Simulation summary

Within RPBE, the MoAlSi (11-21) surface in #153 (remark: on (11−21), next to Al, Mo and Si) is found to have an activation barrier Ea for dissociating gaseous N2 on the surface, calculated with the RPBE functional of 0.98 eV, a dissociation barrier of adsorbed N2 (RPBE) of 1.57 eV, a RPBE transition-state energy for N2 dissociation of 0.92 eV and a dissociative chemisorption energy of N2 with fragments on neighbouring sites at the RPBE level of -0.44 eV.

Within RPBE, the Mg4Ni4RuRh3In4 (110) surface in #215 (remark: on the Mg2Ni2RuRhIn2 side of (110), next to Mg, Ni and Ru) is found to have an activation barrier Ea for dissociating gaseous N2 on the surface, calculated with the RPBE functional of 1.94 eV, a dissociation barrier of adsorbed N2 (RPBE) of 2.76 eV and a RPBE transition-state energy for N2 dissociation of 1.94 eV.

Within RPBE, the FeBe2 (111) surface in #227 (remark: on the Fe side of (111), next to Be and Fe) is found to have an activation barrier Ea for dissociating gaseous N2 on the surface, calculated with the RPBE functional of 0.44 eV, a dissociation barrier of adsorbed N2 (RPBE) of 0.86 eV, a RPBE transition-state energy for N2 dissociation of 0.44 eV and a dissociative chemisorption energy of N2 with fragments on neighbouring sites at the RPBE level of -0.40 eV.

Within RPBE, the Lu6Y6Ni2CuGa3Ge6 (101) surface in #6 (remark: on the second side of (101), with the saddle 1.11 eV below the gas) is found to have an activation barrier Ea for dissociating gaseous N2 on the surface, calculated with the RPBE functional of 0.00 eV.

The (110) surface of ScNi4Si in Cmmm was studied in RPBE (remark: on the ScNi side of (110), nearest to Ni), where its activation barrier Ea for dissociating gaseous N2 on the surface, calculated with the RPBE functional equals 0.29 eV, its dissociation barrier of adsorbed N2 (RPBE) equals 1.53 eV, its RPBE transition-state energy for N2 dissociation equals 0.29 eV and its dissociative chemisorption energy of N2 with fragments on neighbouring sites at the RPBE level equals -0.62 eV.

Within RPBE, the TaFeP (210) surface in #62 (remark: on (210), next to Fe and Ta) is found to have an activation barrier Ea for dissociating gaseous N2 on the surface, calculated with the RPBE functional of 0.96 eV, a dissociation barrier of adsorbed N2 (RPBE) of 1.45 eV, a RPBE transition-state energy for N2 dissociation of 0.96 eV and a dissociative chemisorption energy of N2 with fragments on neighbouring sites at the RPBE level of 0.56 eV.

Within RPBE, the Ba3GaO (100) surface in #221 (remark: on the Ba2O side of (100), next to Ba and Ga) is found to have an activation barrier Ea for dissociating gaseous N2 on the surface, calculated with the RPBE functional of 0.92 eV, a dissociation barrier of adsorbed N2 (RPBE) of 1.51 eV, a RPBE transition-state energy for N2 dissociation of 0.92 eV and a dissociative chemisorption energy of N2 with fragments on neighbouring sites at the RPBE level of -0.63 eV.

Within RPBE, the Ce4FeCo3Si4 (001) surface in #111 (remark: on (001), next to Ce and Si) is found to have an activation barrier Ea for dissociating gaseous N2 on the surface, calculated with the RPBE functional of 0.13 eV, a dissociation barrier of adsorbed N2 (RPBE) of 0.74 eV, a RPBE transition-state energy for N2 dissociation of 0.13 eV and a dissociative chemisorption energy of N2 with fragments on neighbouring sites at the RPBE level of -2.23 eV.

the Fe11B3 (111) surface in #225 was studied in RPBE (remark: on (111), next to Fe), where its activation barrier Ea for dissociating gaseous N2 on the surface, calculated with the RPBE functional equals 0.26 eV, its dissociation barrier of adsorbed N2 (RPBE) equals 0.63 eV, its RPBE transition-state energy for N2 dissociation equals 0.26 eV and its dissociative chemisorption energy of N2 with fragments on neighbouring sites at the RPBE level equals -1.22 eV.

the Ta2TcB2 (221) surface in #58 was studied in RPBE (remark: on (221)), where its activation barrier Ea for dissociating gaseous N2 on the surface, calculated with the RPBE functional equals 0.00 eV.

the MnFe6Si (211) surface in #200 was studied in RPBE (remark: on (211), next to Fe and Mn), where its activation barrier Ea for dissociating gaseous N2 on the surface, calculated with the RPBE functional equals 0.41 eV, its dissociation barrier of adsorbed N2 (RPBE) equals 0.64 eV, its RPBE transition-state energy for N2 dissociation equals 0.41 eV and its dissociative chemisorption energy of N2 with fragments on neighbouring sites at the RPBE level equals -0.96 eV.

Within RPBE, the MnFe2Ni (111) surface in #123 (remark: on (111), next to Fe, Mn and Ni) is found to have an activation barrier Ea for dissociating gaseous N2 on the surface, calculated with the RPBE functional of 1.04 eV, a dissociation barrier of adsorbed N2 (RPBE) of 1.17 eV, a RPBE transition-state energy for N2 dissociation of 1.04 eV and a dissociative chemisorption energy of N2 with fragments on neighbouring sites at the RPBE level of -0.18 eV.